Calculated properties

Calculations on a C atom (in C6H18HfN3; bonded to 3 H and N; one of 6 alike) of the adsorbed product of the step O-H* + Hf(NMe2)4 → O-Hf(NMe2)3* + HNMe2 on Ge(100)-(2×1) with every dimer capped by one OH and one H, the OH groups aligned on one side of the row (surface coverage 0.78 nm⁻²) with r2SCAN+rVV10 (remark: the product may have lower forms) yield a shortest bond length C-H of 1.09 Å, a longest bond length C-H of 1.10 Å, a bond length C-N of 1.45 Å and a height above the adsorbate-free surface's top heavy atom of 2.4 Å. Calculations on the reaction Si-N + H2 → Si-H + H-N of one molecule with one Si-N bond in amorphous Si3N4 (lowest found in a search over such bonds) with rev-vdW-DF2 on r2SCAN+rVV10 geometries (remark: the same calculation in r2SCAN+rVV10 missed its lab check on reaction energies; a learned potential made the glass; the attacked bond doesn't fully break) yield a reaction energy (from the free gas and the empty glass, negative if favourable) of -0.24 eV. Calculations on β-Ga2O3 (C2/m) with Ge on 1.67% of the Ga sites (6.3×10²⁰ cm⁻³) (periodic array of neutral dopants, site beside 4 O, at the undoped r2SCAN lattice, site symmetry m, no spin-orbit coupling) with LAK on r2SCAN geometries (remark: not checked against measurements; another form is close in energy, and other methods may prefer it) yield a dopant scattering potential for electrons (rms matrix element times cell volume, between states 0.56 Å⁻¹ apart and 0.92 eV from the band edge) of 70 eV Å³. With HSE06 on r2SCAN geometries, we obtain for a Zn atom (bonded to 4 O; 2.89 Å from the defect) at interstitial H (charge -1; as a hydroxyl; nearest metals Ga at 2.2 Å, Zn at 2.4 Å, In at 2.7 Å, Ga at 2.8 Å and Zn at 2.9 Å) in InGaZnO₄ (amorphous, low density, 5.53 g/cm³) (remark: such values missed their lab check; a learned potential made the glass; metals trap two of the electrons, and in HSE06 such forms are almost never as stable as charge +1; includes a lasting rearrangement of the glass) a quadrupole coupling C_Q of ⁶⁷Zn of 36.3 MHz. Calculations on AlMe3 adsorbed on GaN(0001), with three Cl for every four top Ga atoms (coverage 0.95 per nm², reacted: split into AlC2H6Cl (with Cl from the surface, unbound) and CH3 (on Ga), 1 Al-C bond opened) with r2SCAN+rVV10 (remark: not checked against measurements; the slab has an unscreened polarization field; counts from the monomer, though the vapour can be largely dimers; other products may be lower) yield a reactive adsorption energy from the gas (negative if exothermic) of -1.12 eV. Calculations on electron-impact dissociative attachment of BHCl gas forming BCl and H⁻ with PBE0-D3(BJ)//ωB97X-D3(BJ) (remark: not checked against measurements) yield a thermochemical threshold energy at 0 K of 2.29 eV. Calculations on MoOCl4 adsorbed on a full inhibitor layer of acetylacetone (enol) (bound by Hacac → C5H7O2* + ½ H2; 3.4 per nm²) on clean TiN(100) surface (surface cell area 1.78 nm², p = 10 Pa) with transition-state theory on optB88-vdW//r2SCAN+rVV10 (remark: not checked against measurements; each molecule is taken to wait as the bound ion; its electronic state is in doubt; the adsorbed precursor is ionized, so this holds only at about one per cell; with estimated vibrations) yield a log10 of the equilibrium fractional coverage by the intact molecule, ignoring reactions (400 °C) of 0.0. Calculations on the 8-formula-unit perovskite SrTiO₃ cell containing 2 Sc in place of Ti and 1 vacant O site (most stable configuration found, fully relaxed cell, P1 symmetry) with r2SCAN+rVV10 (remark: not checked against measurements) yield a share of O in the valence band edge of 0.98, a share of Ti in the conduction band edge of 0.85, a share of O in the conduction band edge of 0.06 and a share of Sc in the conduction band edge of 0.06.